First-principles data

With r²SCAN, we obtain for a palladium substitutional on platinum (PdPt) in PtAsCu6 (Fm-3m, cubic) (1/4 substitution) a substitution energy of 0.29 eV.